First-principles data

Task: estimate the PBE0-D3(BJ)//ωB97X-D3(BJ) (ωB97X-V for some structures) result for the prereaction complex for gas-phase formation of RuH(C$_6$H$_6$)I from Ru(C$_6$H$_6$) and HI by oxidative addition (OA) (triplet) (remark: not checked against measurements).
Answer: enthalpy relative to the separated reactants at 298 K -80.3 kJ mol⁻¹

Task: estimate the PBE0-D3(BJ)//ωB97X-D3(BJ) result for the complex of CoCl$_2$ with atomic hydrogen that precedes the gas-phase abstraction yielding CoCl and HCl (triplet) (remark: not checked against measurements).
Answer: enthalpy relative to the separated reactants at 298 K -114.1 kJ mol⁻¹

Task: estimate the PBE0-D3(BJ)//ωB97X-D3(BJ) result for the product complex of the gas-phase protolysis RhCp(CO)2 + HCl → RhCl(CO)2 + CpH (singlet) (remark: not checked against measurements).
Answer: enthalpy relative to the separated reactants at 298 K -18.1 kJ mol⁻¹

Q: What does ωB97M-V//ωB97X-D3(BJ) give for the pre-reaction complex of the gas-phase addition MoO$_2$Cl$_2$ + H$_2$O → MoO(OH)$_2$Cl$_2$ (singlet) (remark: not checked against measurements)?
A: The enthalpy relative to the separated reactants at 298 K is -36.4 kJ mol⁻¹.

Task: estimate the PW6B95-D3(BJ)//ωB97X-D3(BJ) result for the precomplex for the vapor-phase conversion of HfI$_4$ and Si(OH)$_2$(OSiH$_3$)$_2$ into Hf(OSi(OH)(OSiH$_3$)$_2$)I3 and HI (singlet; second reactant: a molecular model of a geminal silanol; surface modeled: silica) (remark: not checked against measurements).
Answer: enthalpy relative to the separated reactants at 298 K -97.9 kJ mol⁻¹

Q: What does r2SCAN-D4//ωB97X-D3(BJ) give for the entrance-channel complex of the gas-phase TaF$_5$ + SiH$_3$ → TaF$_4$ + SiH$_3$F abstraction (doublet) (remark: not checked against measurements; strong spin-orbit coupling is left out)?
A: The enthalpy relative to the separated reactants at 298 K is -23.4 kJ mol⁻¹.

Q: What does PW6B95-D3(BJ)//ωB97X-D3(BJ) give for the reactant complex of the gas-phase ligand exchange Ir(MeCp)(chd) + AlH3 → IrH(chd) + AlH2(MeCp) (singlet; chd: 1,3-cyclohexadiene) (remark: not checked against measurements)?
A: The enthalpy relative to the separated reactants at 298 K is -63.8 kJ mol⁻¹.

Q: What does PW6B95-D3(BJ)//ωB97X-D3(BJ) give for the entrance-channel complex of the gas-phase MoCl$_5$ + SiCl$_3$ → MoCl$_4$ + SiCl$_4$ abstraction (triplet) (remark: not checked against measurements)?
A: The enthalpy relative to the separated reactants at 298 K is -18.8 kJ mol⁻¹.

Q: What does PBE0-D3(BJ)//ωB97X-D3(BJ) give for the reactant complex of the gas-phase abstraction Pt(acac)2 + H → Pt(CH3C(O)CHC(CH2)O)(acac) + H2 (doublet; acac: acetylacetonate) (remark: not checked against measurements)?
A: The enthalpy relative to the separated reactants at 298 K is -49.9 kJ mol⁻¹.

Task: estimate the PBE0-D3(BJ)//ωB97X-D3(BJ) result for the reactant complex of the gas-phase ligand exchange Rh(cod)Cp + AlCl3 → Rh(cod)Cl + AlCpCl2 (singlet; cod: 1,5-cyclooctadiene) (remark: not checked against measurements).
Answer: enthalpy relative to the separated reactants at 298 K -86.3 kJ mol⁻¹

Task: estimate the r2SCAN-D4//ωB97X-D3(BJ) result for the product adduct of the vapor-phase abstraction step InF$_3$ + SiH$_3$ → InF$_2$ + SiH$_3$F (doublet) (remark: not checked against measurements).
Answer: enthalpy relative to the separated reactants at 298 K -237.8 kJ mol⁻¹

Task: estimate the PBE0-D3(BJ)//ωB97X-D3(BJ) result for the product adduct of the vapor-phase abstraction step TaBr$_5$ + CH$_3$ → TaBr$_4$ + CH$_3$Br (doublet) (remark: not checked against measurements; strong spin-orbit coupling is left out).
Answer: enthalpy relative to the separated reactants at 298 K -55.5 kJ mol⁻¹

Task: estimate the PBE0-D3(BJ)//ωB97X-D3(BJ) result for the reactant complex of the gas-phase oxidative addition Ru(Me-amd)2(CO) + NH3 → RuH(Me-amd)2(NH2)(CO) (singlet; Me-amd: N,N'-dimethylacetamidinate) (remark: not checked against measurements).
Answer: enthalpy relative to the separated reactants at 298 K -97.5 kJ mol⁻¹

Q: What does r2SCAN-D4//ωB97X-D3(BJ) give for the reactant complex of the gas-phase reaction HfCpCl3 + cyclo[NHSiH2NHSiH2] → Hf(NHSiH2NHSiH2(cyclo[CHCHCHCHCH]))Cl3 (singlet; second reactant: a molecular model of a silazane ring of two Si; surface modeled: silicon nitride) (remark: not checked against measurements; a structure keeps a stray imaginary mode)?
A: The enthalpy relative to the separated reactants at 298 K is -51.1 kJ mol⁻¹.

Task: estimate the r2SCAN-D4//ωB97X-D3(BJ) result for the reactant-side complex (gas-phase ligand exchange, Al(CH$_3$)$_2$Cl + Al(C$_2$H$_5$)$_3$ → Al(C$_2$H$_5$)(CH$_3$)$_2$ + Al(C$_2$H$_5$)$_2$Cl) (singlet) (remark: not checked against measurements).
Answer: enthalpy relative to the separated reactants at 298 K -98.1 kJ mol⁻¹

Task: estimate the PW6B95-D3(BJ)//ωB97X-D3(BJ) result for an intermediate of the gas-phase ligand exchange Al(CH3)2Cl + AlI3 → Al(CH3)ClI + Al(CH3)I2 (singlet, with both the old and the new bonds) (remark: not checked against measurements).
Answer: enthalpy relative to the separated reactants at 298 K -93.1 kJ mol⁻¹

Task: estimate the r2SCAN-D4//ωB97X-D3(BJ) result for an intermediate of the gas-phase oxidative addition Ru(chd)(CO)2 + H2 → RuH2(chd)(CO)2 (singlet, with both the old and the new bonds; chd: 1,3-cyclohexadiene) (remark: not checked against measurements).
Answer: enthalpy relative to the separated reactants at 298 K -67.8 kJ mol⁻¹

Task: estimate the r2SCAN-D4//ωB97X-D3(BJ) result for the product complex of the gas-phase protolysis Ir(MeCp)(chd) + CH3OH → Ir(CH3O)(chd) + MeCpH (singlet; MeCpH: 1-methylcyclopentadiene, chd: 1,3-cyclohexadiene) (remark: not checked against measurements).
Answer: enthalpy relative to the separated reactants at 298 K 53.6 kJ mol⁻¹

Task: estimate the r2SCAN-D4//ωB97X-D3(BJ) result for the entrance-channel complex for gas-phase MoOCl$_4$ + Si(OH)(OSiH$_3$)$_3$ → MoO(OSi(OSiH$_3$)$_3$)Cl$_3$ + HCl (singlet; second reactant: a molecular model of a lone silanol; surface modeled: silica) (remark: not checked against measurements).
Answer: enthalpy relative to the separated reactants at 298 K -62.7 kJ mol⁻¹

Q: What does PBE0-D3(BJ)//ωB97X-D3(BJ) give for the product complex of the vapor-phase ligand redistribution TaF$_5$ + Al(CH$_3$)$_3$ → Ta(CH$_3$)F$_4$ + Al(CH$_3$)$_2$F (singlet) (remark: not checked against measurements)?
A: The enthalpy relative to the separated reactants at 298 K is -131.3 kJ mol⁻¹.

Task: estimate the PBE0-D3(BJ)//ωB97X-D3(BJ) result for an intermediate of the gas-phase abstraction Ta(CH3)3Cl2 + SiH3 → Ta(CH3)3Cl + SiH3Cl (doublet, with both the old and the new bonds) (remark: not checked against measurements; strong spin-orbit coupling is left out).
Answer: enthalpy relative to the separated reactants at 298 K -27.6 kJ mol⁻¹

Q: What does PW6B95-D3(BJ)//ωB97X-D3(BJ) give for an intermediate of the gas-phase ligand exchange RhCl3 + Al(CH3)3 → Rh(CH3)Cl2 + Al(CH3)2Cl (singlet, with both the old and the new bonds, off the path) (remark: not checked against measurements; a ground state's spin is unsure)?
A: The enthalpy relative to the separated reactants at 298 K is -190.2 kJ mol⁻¹.

Task: estimate the r2SCAN-D4//ωB97X-D3(BJ) result for the prereaction complex for gas-phase formation of Co(SiH$_2$Cl)Cl(CO)$_3$ from Co(CO)$_3$ and SiH$_2$Cl$_2$ by oxidative addition (OA) (doublet) (remark: not checked against measurements).
Answer: enthalpy relative to the separated reactants at 298 K -71.7 kJ mol⁻¹

Q: What does PW6B95-D3(BJ)//ωB97X-D3(BJ) give for a reaction intermediate of Mo(CO)5 + HI → MoHI(CO)5 (oxidative addition, gas phase) (spin multiplicity 1, containing both the breaking and the forming bonds) (remark: not checked against measurements)?
A: The enthalpy relative to the separated reactants at 298 K is -62.9 kJ mol⁻¹.

Task: estimate the ωB97M-V//ωB97X-D3(BJ) result for an intermediate of the gas-phase reaction Si(OCH3)3(CH2CH2CH3) + Si(NH2)4 → Si(NH2)(OCH3)2(CH2CH2CH3) + Si(NH2)3(OCH3) (singlet, with both the old and the new bonds; second reactant: a molecular model of an amino group; surface modeled: silicon nitride) (remark: not checked against measurements).
Answer: enthalpy relative to the separated reactants at 298 K 41.7 kJ mol⁻¹

Task: estimate the r2SCAN-D4//ωB97X-D3(BJ) result for an intermediate in the gas-phase oxidative addition of H$_2$ to Ni(PF$_3$)$_3$ to give NiH$_2$(PF$_3$)$_3$ (singlet, with both the old and the new bonds) (remark: not checked against measurements).
Answer: enthalpy relative to the separated reactants at 298 K -64.7 kJ mol⁻¹

Q: What does PBE0-D3(BJ)//ωB97X-D3(BJ) give for the product complex of the gas-phase reaction Al(CH3CH(CH3)O)(CH3)2 + Si(OCH3)(OSiH3)3 → Al(OSi(OSiH3)3)(CH3)2 + CH3CH(CH3)OCH3 (singlet; second reactant: a molecular model of a methoxy group; surface modeled: silica) (remark: not checked against measurements)?
A: The enthalpy relative to the separated reactants at 298 K is -144.3 kJ mol⁻¹.

Task: estimate the r2SCAN-D4//ωB97X-D3(BJ) result for the reactant complex of the gas-phase reaction Al(CH3CH(CH3)O)(CH3)2 + Si(OH)2(OSiH3)2 → Al(OSi(OH)(OSiH3)2)(CH3CH(CH3)O)(CH3) + CH4 (singlet; second reactant: a molecular model of a geminal silanol; surface modeled: silica) (remark: not checked against measurements).
Answer: enthalpy relative to the separated reactants at 298 K -106.6 kJ mol⁻¹

Task: estimate the ωB97M-V//ωB97X-D3(BJ) result for the product complex of the gas-phase reaction Hf(N(CH3)2)4 + SiH3NHSiH3 → Hf(N(SiH3)2)(N(CH3)2)3 + HN(CH3)2 (singlet; second reactant: a molecular model of an imide bridge; surface modeled: silicon nitride) (remark: not checked against measurements).
Answer: enthalpy relative to the separated reactants at 298 K -107.0 kJ mol⁻¹

Q: What does PBE0-D3(BJ)//ωB97X-D3(BJ) give for the product adduct of the vapor-phase abstraction step MoBr$_4$ + CH$_3$ → MoBr$_3$ + CH$_3$Br (quartet) (remark: not checked against measurements)?
A: The enthalpy relative to the separated reactants at 298 K is -47.1 kJ mol⁻¹.

Task: estimate the PW6B95-D3(BJ)//ωB97X-D3(BJ) result for the product complex of the gas-phase ligand exchange Cu(iPr-amd) + AlCl3 → CuCl + Al(iPr-amd)Cl2 (singlet; iPr-amd: N,N'-diisopropylacetamidinate) (remark: not checked against measurements).
Answer: enthalpy relative to the separated reactants at 298 K -308.0 kJ mol⁻¹

Task: estimate the r2SCAN-D4//ωB97X-D3(BJ) result for the prereaction complex for the insertion TaF$_5$(g) + SiCl$_2$(g) → Ta(SiCl$_2$F)F$_4$(g) (singlet) (remark: not checked against measurements).
Answer: enthalpy relative to the separated reactants at 298 K -69.2 kJ mol⁻¹